Simulation summary

- As1 Cu3 Te4 in Pmn21, #31: PET-OMat-S (machine-learned potential) wavenumber of the lowest-lying optical phonon at the Brillouin zone centre (negative if imaginary) 31.76 cm⁻¹